Simulation summary

amorphous Si₃N₄ surface with 4.3 NH₂ nm⁻² and 4.3 NH nm⁻², tetrakis(dimethylamido)hafnium adsorbed on a full inhibitor layer of benzotriazole (bound by benzotriazole + NH2* → C6H4N3* + NH3; 3.4 per nm²), 1.16 nm² slab cell, gas phase at 10 Pa by transition-state theory on r2SCAN+rVV10 (remark: not checked against measurements; one patch of a glass that a learned potential made; the slab has a lower form; with estimated vibrations) => log10 of the equilibrium fractional coverage by the intact molecule, ignoring reactions (250 °C) -9.0
a-InGaZnO₄ (low density, 4.75 g/cc), O atom (bonded to 2 In and 1 Zn; 3.59 Å from the defect) at interstitial H (charge -1; as a hydroxyl; nearest metals In at 2.5 Å, Zn at 2.5 Å, In at 2.8 Å, Ga at 2.9 Å and In at 3.0 Å) by HSE06 on r2SCAN geometries (remark: such values missed their lab check; a learned potential made the glass; metals trap two of the electrons, and in HSE06 such forms are almost never as stable as charge +1) => quadrupole coupling C_Q of ¹⁷O 5.81 MHz
ZrO₂:Ba (Pca2₁, 6.25% cation-site substitution, 3.12% of O sites vacant for charge balance), (001) film, in-plane biaxial strain 0%, a single quasi-random Zr₃₀Ba₂O₆₂ configuration by r2SCAN+rVV10 (remark: not checked against measurements) => mean static permittivity (at fixed strain) 25.9, static permittivity normal to the film (at fixed strain) 29.1, mean optical permittivity 4.98, static permittivity along the long axis a (at fixed strain) 22.7, static permittivity along b (at fixed strain) 25.7, static permittivity along the polar axis c (at fixed strain) 29.1
isolated Ru adatom on 1 ML pseudomorphic Rh/Ru(0001) by transition-state theory on r2SCAN+rVV10 (remark: not checked against measurements; the added element's arrangement is assumed) => rate per path of hopping in the easiest direction (25 °C) 9.2e+08 s⁻¹, rate per path of hopping in the easiest direction (100 °C) 4.3e+09 s⁻¹, rate per path of hopping in the easiest direction (250 °C) 2.5e+10 s⁻¹, rate per path of hopping in the easiest direction (400 °C) 6.7e+10 s⁻¹
RuAl(110) with 1.0 F per nm² on its terrace, etch step *AlF + *F → AlF2(g) (the Al is an adatom, and takes F from the terrace), 1.00 nm² cell by RPBE//r2SCAN+rVV10 (remark: not checked against measurements; its electronic state is in doubt; r2SCAN+rVV10's magnetism here may be an artefact) => activation barrier -0.04 eV, reverse barrier (from the adsorbed products) 0.48 eV
the aqueous oxidation of the Si-Ge bond of SiH2(OH)-Ge(GeH3)3 (a cluster model of SiGe) by peracetic acid, 3 further explicit waters, etchant at 1 mol/L, multistep oxidation by ωB97M-V/SMD//B3LYP-D4 (remark: this method missed its lab check) => electronic energy of the reactant complex relative to the separated reactants -48.3 kJ/mol, electronic energy of the first transition state relative to the separated reactants (Si-O forms and H transfer) -6.1 kJ/mol, electronic energy of the first intermediate relative to the separated reactants (adduct) -10.1 kJ/mol, electronic energy of the second transition state relative to the separated reactants (2 H transfers) -9.2 kJ/mol, electronic energy of the second intermediate relative to the separated reactants (adduct) -41.1 kJ/mol, electronic energy of the third transition state relative to the separated reactants (Si-O forms, Ge-O forms, Si-Ge breaks and O-O breaks) 5.7 kJ/mol
reaction cyclo[CH(SiCl2)CHCHCHCH]* → (Cp)* + SiCl2* on Sc/Si-terminated ScSi(010) (axes c < a < b) by harmonic transition-state theory on rev-vdW-DF2 (remark: this method missed its lab check on barriers; the saddle is mainly another motion than the bond's breaking; further bonds break past the saddle) => log10 of the backward rate constant in s⁻¹ (300 °C, per site at unit coverages) -1.8
amorphous In-Ga-O with In:Ga = 1:2, Ga atom (neighbours O at 1.80, 1.83, 1.87 and 1.92 Å; nearest metal Ga at 2.93 Å; 1.91 Å from the defect) at an O vacancy (charge +2; the missing O was bonded to 1 In and 2 Ga; nearest metals Ga at 1.7 Å, Ga at 1.9 Å, In at 2.2 Å, In at 3.2 Å and Ga at 3.5 Å) by LAK ΔSCF on r2SCAN geometries (remark: not checked against measurements; a learned potential made the glass; without the cell's charged background, about 0.2 eV higher per unit of positive charge) => core-level Ga 2p binding-energy shift (relative to its element's mean in the defect-free film) 0.35 eV